First-principles data

GGA-PBEsol run on RbLiHgSe2 in I-4m2 finished: elastic-constant Debye temperature TD = 167.8 K